{"formula": "wurtzite CoO(0001) with 5.7 bridging OH per nm² (a model of native cobalt oxide)", "case": "reaction MoCl5 → MoCl4* + Cl* at a full inhibitor layer of acetylacetone (enol) (bound by Hacac + OH* → C5H7O2* + H2O; 2.8 per nm²), slab cell with a surface area of 1.40 nm²", "xc": "HSE06-D3(BJ)//r²SCAN+rVV10", "remark": "not checked against measurements; a higher saddle may lie on the way; from a constrained structure, not a true saddle; its electronic state is in doubt", "transition-state level, with the zero of energy at the separated reactants [eV]": -2.24, "activation barrier from the adsorbed state [eV]": 1.44, "change in transition-state energy due to the inhibitor (inhibited − uninhibited, most favorable site on each) [eV]": 1.99}